| compound | symmetry | system | measured | functional | remark | theoretical band gap [eV] |
|---|---|---|---|---|---|---|
| Bi2SO6 | C2/c | (001) surface, 11.7 Å film | - | DFT-HSE06 | - | 4.52 |
| NbO4Rh | - | (001) thin film, about 13 Å thick, orientation given in the ordered crystal's axes, with sulfur in place of the outermost oxygen | - | HISS+SOC | - | 1.49 |
| YFe4Si2 | P42/mnm | (100) surface, 10.5 Å film | - | HISS | - | 0.00 |
| MgPd3Cu2 | P-3m1 | - | - | DFT-HSE06 | - | 0.00 |
| titania(B) | - | - | band gap = 3.0 eV (TiO2 (B), n-type) | DFT-HSE06 | - | 4.44 |
| orthorhombic Cd2F5K (100) surface | Immm | slab thickness = 3.5 Å | - | DFT-HSE06 | - | 5.54 |
| Sc3PdNi2 | P4/mmm | (110) surface, 9.0 Å film | - | r2SCAN+rVV10 | - | 0.00 |
| rhombohedral In2LaMgPd4 (11-20) surface | R-3m | slab thickness = 4.5 Å | - | DFT-r2SCAN | - | 0.00 |
| trigonal AsAuHLa | P3m1 | - | - | DFT-HSE06 | - | 0.74 |
| tetragonal CrPdPt2 | P4/mmm | - | - | DFT-PBEsol | - | 0.00 |
| tetragonal GeHfTa (001) surface | P4/nmm | slab thickness = 22.2 Å | - | r2SCAN+SOC | - | 0.00 |
| monoclinic CdPbS4Sn2 | Pm | nanosheet, 2 layers thick | - | rVV10 | doubtful: this method may have relaxed the cell to another structure than the given one | 0.27 |